Computed values

glassy GeS2, reaction Ge-S + HBr → Ge-Br + H-S of one molecule with one Ge-S bond, site selected as typical, Ge–S distance 2.21 Å, first shell of 4 S for the attacked Ge and 2 Ge for the leaving S, Ge–S–Ge = 98° | PBE0-D3(BJ) on r2SCAN+rVV10 geometries (remark: not checked against measurements; a learned potential made the glass) | insertion energy of the intact molecule from the gas phase to a site beside the bond in the empty glass: 0.29 eV
C (Fd-3m, no. 227), B–Mg defect pair (B_C–Mg_C), charge +1, spin 1, about C3v symmetry, nucleus: B with 3 C at 1.53 Å and 1 Mg at 1.87 Å, part of the defect, 3.26 Å from the atom with the most spin | PBEsol on HSE06 geometries | isotropic ¹¹B hyperfine coupling constant: -3.76 MHz | b(¹¹B) (A∥ = a + 2b): 0.09 MHz | ¹¹B quadrupolar coupling constant C_Q: 4.45 MHz | Voronoi spin population of the atom: 0.001 electrons